## Mg3CuAl3Si2 (P-62m)
r²SCAN results
energy of formation: -0.14 eV/atom

## ytterbium monoarsenide (Fm3̄m)
r²SCAN results
energy of formation: -1.40 eV/atom
expt.: formation enthalpy -61.8 kcal/mol (NaCl structure)

## FeTe3O7Cl (P21/c)
r²SCAN+U+rVV10 results
energy of formation: -1.24 eV/atom

## Cd₂PCl (I4̄2d)
r²SCAN+rVV10 results
energy of formation: -0.57 eV/atom